Simulation summary

- barium titanium sulfide (Ba₂TiS₄) in #62, sulfur vacancy, site 8d at 0.17 0.51 0.65, in the growth that favours it most: r2SCAN+rVV10 with HSE06 band edges (remark: further charges may be stable; From another starting structure this defect rearranged the whole cell, so a lower form exists, its energies are upper limits, and its levels may be wrong) defect formation energy at the valence band maximum (q = +2) -0.69 eV, defect formation energy at the valence band maximum (q = +1) 0.05 eV, defect formation energy at the valence band maximum (q = 0) 2.59 eV
- lithium scandium oxide (LiScO₂) in #141, lithium antisite on the scandium site: r2SCAN with HSE06 band edges (remark: further charges may be stable) (1-/2-) defect level above the top of the valence band 1.33 eV, (1-/2-) defect level below the bottom of the conduction band 4.43 eV
- lanthanum zirconium oxide (La₂Zr₂O₇) in #12, interstitial oxygen, in the growth that favours it most: r2SCAN with HSE06 band edges (remark: further charges may be stable) defect formation energy at the valence band maximum (q = 0) 1.24 eV, defect formation energy at the valence band maximum (q = -1) 3.93 eV, defect formation energy at the valence band maximum (q = -2) 6.61 eV
- CuAlₓGa₁₋ₓSe₂ (x = 0.375) in #122, random-alloy phase: HSE06 calculated band gap Eg 1.65 eV